Calculated properties

formula, method, electron barrier height [eV]
β-gallia-type alumina(100) with an osmium(0001) overlayer, r²SCAN+rVV10 with HSE06 band edges, 2.52